{"compound": "pyrite PtN2", "method": "PBEsol", "lowest optical phonon at the zone centre (negative if imaginary) [cm⁻¹]": 179.3, "mean electronic relative permittivity": 18.28, "long-wavelength refractive index (mean over directions)": 4.275, "birefringence (extraordinary less ordinary index)": 0.000}
{"compound": "Be2Cd2S3Te", "space_group": "R3m", "method": "PET-OMat-S (machine-learned potential)", "energy of formation [eV per atom]": -0.58}
{"compound": "HfZrZnIn", "space_group": "P4mm", "method": "PBEsol", "density of states within about 0.2 eV of the Fermi level [states/eV per atom]": 0.826, "mean Fermi velocity [10⁵ m/s]": 3.148, "shear modulus (Hill average) [GPa]": 49.30, "Young's modulus (Hill average) [GPa]": 128.7, "elastic constant C11 [GPa]": 155.9, "elastic constant C12 [GPa]": 86.36}
{"compound": "BaAgAsO4", "space_group": "Cmcm", "method": "r2SCAN+D3(BJ)-ATM", "calculated smallest direct gap [eV]": 2.860}
{"compound": "ordered TiS1.25Te0.75", "space_group": "P3m1", "method": "r2SCAN+D3(BJ)", "elastic constant C33 [GPa]": 41.68, "elastic constant C44 [GPa]": 7.79, "Poisson's ratio (Hill average)": 0.269}
{"compound": "SrY2F8", "space_group": "C2/m", "system": "-0.5% strain applied along the [001] axis", "method": "r2SCAN", "remark": "without LO-TO splitting", "top optical phonon [cm⁻¹]": 458}
{"compound": "LaPdBi2", "space_group": "P4/nmm", "method": "MS2", "remark": "doubtful: it includes the strain energy of another functional's geometry", "energy of formation [eV per atom]": -0.79}
{"compound": "YSi2TaS8", "space_group": "I-4m2", "method": "MACE-MPA-0 (machine-learned potential)", "volume [Å³ per atom]": 21.9}
{"compound": "Li2CdPbO4", "space_group": "I-42m", "method": "SevenNet-0 (machine-learned potential)", "remark": "doubtful: it relaxed to a cell whose proportions differ from the given one's by over 8%", "volume [Å³ per atom]": 14.0}
{"compound": "HfTi2Cr", "space_group": "Immm", "method": "HSE06", "remark": "without LO-TO splitting", "top optical phonon [cm⁻¹]": 292}
{"compound": "Pt2ZnAl", "space_group": "P4/mmm", "method": "r2SCAN", "resistivity from phonons at 300 K (in the basal plane) [μΩ cm]": 6.705, "resistivity from phonons at 300 K (along c) [μΩ cm]": 4.255, "electron-phonon coupling constant λ": 0.332, "electrons' mean free path at 300 K [nm]": 27.02}
{"compound": "ordered Sn0.25Ge0.75", "space_group": "P-4m2", "system": "+3.38% shear deformation between [110] and [001]", "method": "r2SCAN-L", "density of states within about 0.2 eV of the Fermi level [states/eV per atom]": 0.044}
{"compound": "InAl5PAs5", "space_group": "Pmm2", "system": "under an applied pressure of 2 GPa", "method": "GFN1-xTB (tight binding)", "volume [Å³ per atom]": 21.6}
{"compound": "CuMg2AlS4", "space_group": "I-42m", "method": "PBEsol", "static permittivity": 7.7}
{"compound": "Na2BaSrSb2", "space_group": "P-4m2", "system": "on the lattice of Na2BaSrAs2", "method": "HSE06", "remark": "without LO-TO splitting", "top optical phonon [cm⁻¹]": 192}
{"compound": "SiGe", "space_group": "P-4m2", "system": "+1% uniaxial strain along [100]", "method": "HSE06", "calculated smallest direct gap [eV]": 1.032}